Calculated properties

Crystal, Theory, Remark, Result
single adatom of W on Cu(100) with one quarter of its top-layer sites taken by Ga, r²SCAN+rVV10, "not checked against measurements; the adatom is metastable, as it's lower once it enters or rearranges the surface; functionals disagree on its spin; the added element's arrangement is assumed", hopping diffusion barrier in the easiest direction 0.692 eV; barrier for exchange with a surface atom 0.359 eV
a single Ti adatom on Al(100), RPBE, the same calculation in r2SCAN+rVV10 missed its lab check on barriers; functionals disagree on its spin, hopping diffusion barrier in the easiest direction 0.788 eV; barrier for exchange with a surface atom 0.176 eV
S/Au(100) (single adatom), RPBE, the same calculation in r2SCAN+rVV10 missed its lab check on barriers, hopping diffusion barrier in the easiest direction 0.345 eV
single Ga adatom on clean tetragonal W2N(001) (β-Mo2N structure), r²SCAN+rVV10, "this method missed its lab check on barriers; the slab's magnetism may be an artefact; the surface is metastable, as it has a lower form", hopping diffusion barrier in the easiest direction 1.011 eV
single Mn adatom on clean GaAs(110), HSE06//r²SCAN+rVV10, the same calculation in r2SCAN+rVV10 missed its lab check on barriers, hopping diffusion barrier in the easiest direction 0.417 eV; hopping diffusion barrier in the second easiest direction 1.213 eV
Mg₁ on H-passivated diamond(111) (one H per top C atom), PBEsol, the same calculation in r2SCAN+rVV10 missed its lab check on barriers; a barrier under about 0.01 eV isn't resolved, hopping diffusion barrier in the easiest direction 0.000 eV
single H adatom on clean NiSi(010) (Pnma setting with b as the shortest axis), RPBE, "the same calculation in r2SCAN+rVV10 missed its lab check on barriers; probably depends on the cell's size; the thin slab distorts; the surface is metastable, as it has a lower form", hopping diffusion barrier in the easiest direction 0.710 eV; hopping diffusion barrier in the second easiest direction 0.751 eV
a single Cu adatom on Ag(100), RPBE, the same calculation in r2SCAN+rVV10 missed its lab check on barriers, hopping diffusion barrier in the easiest direction 0.571 eV; barrier for exchange with a surface atom 0.376 eV
a single Cr adatom on bare monoclinic ZrO2(-111), HSE06//r²SCAN+rVV10, the same calculation in r2SCAN+rVV10 missed its lab check on barriers; assumes that the spin changes freely along the path, hopping diffusion barrier in the easiest direction 0.618 eV
a single W adatom on Ta(110) with Zn in a quarter of its top layer, r²SCAN+rVV10, not checked against measurements; the added element's arrangement is assumed, hopping diffusion barrier in the easiest direction 1.397 eV; barrier for exchange with a surface atom 1.080 eV
"a single Au adatom on Si(111), with one F on each top Si atom", r²SCAN+rVV10, "this method missed its lab check on barriers; the adatom is metastable, as it's lower once it enters or rearranges the surface; it may sink or react before it hops; may depend on the cell and k-mesh; an idealized termination", hopping diffusion barrier in the easiest direction 0.045 eV
isolated Cu adatom on Pt(111) covered with 0.25 ML of C, r²SCAN+rVV10, not checked against measurements; a lower route may have been missed; the program warned about an electronic state; the added element's arrangement is assumed, hopping diffusion barrier in the easiest direction 0.498 eV
a single Bi adatom on bare InP(110), PBEsol, the same calculation in r2SCAN+rVV10 missed its lab check on barriers, hopping diffusion barrier in the easiest direction 0.226 eV; hopping diffusion barrier in the second easiest direction 0.965 eV
"a single Ag adatom on Ge(100)-(2×1), with one H on each dimer atom", HSE06//r²SCAN+rVV10, "the same calculation in r2SCAN+rVV10 missed its lab check on barriers; it lies within the top layers, so is no ordinary adatom", hopping diffusion barrier in the easiest direction 0.018 eV
"Ga/Ru(0001) (single adatom, 1 ML H in fcc hollows)", r²SCAN+rVV10, this method missed its lab check on barriers, hopping diffusion barrier in the easiest direction 0.092 eV
"isolated Ni_ad on Rh(111) (biaxial tension, ε = 1.5%)", r²SCAN+rVV10, not checked against measurements; the slab's magnetism may be an artefact, hopping diffusion barrier in the easiest direction 0.208 eV
"Co/W(2 ML)/Mo(110) (single adatom, pseudomorphic film)", RPBE, not checked against measurements; functionals disagree on its spin; the added element's arrangement is assumed, hopping diffusion barrier in the easiest direction 0.560 eV
"single S adatom on bare CoSi2(111), ending in a Si-Co-Si trilayer", r²SCAN+rVV10, this method missed its lab check on barriers, hopping diffusion barrier in the easiest direction 0.242 eV
a single Ge adatom on Ni(100), r²SCAN+rVV10, this method missed its lab check on barriers, hopping diffusion barrier in the easiest direction 0.773 eV; barrier for exchange with a surface atom 1.095 eV
single tungsten atom on the TiN(111) surface capped by a full NH monolayer at the lattice sites of the next nitrogen layer, RPBE, "the same calculation in r2SCAN+rVV10 missed its lab check on barriers; the adatom is metastable, as it's lower once it enters or rearranges the surface; it may sink or react before it hops; it has partly or wholly broken a bond of the surface; an idealized termination", hopping diffusion barrier in the easiest direction 1.803 eV
Nb/Ir(100) (single adatom), PBEsol, the same calculation in r2SCAN+rVV10 missed its lab check on barriers, hopping diffusion barrier in the easiest direction 1.290 eV; barrier for exchange with a surface atom 1.427 eV
a single Ti adatom on Mg(0001), RPBE, the same calculation in r2SCAN+rVV10 missed its lab check on barriers, hopping diffusion barrier in the easiest direction 0.046 eV
lone Ti adatom on biaxially stretched single-layer WSe2 (1.5% tensile strain), PBEsol, the same calculation in r2SCAN+rVV10 missed its lab check on barriers; a closer site of lower spin may have been missed, hopping diffusion barrier in the easiest direction 0.618 eV
single Ti adatom on clean MgO(100), rev-vdW-DF2, the same calculation in r2SCAN+rVV10 missed its lab check on barriers, hopping diffusion barrier in the easiest direction 0.672 eV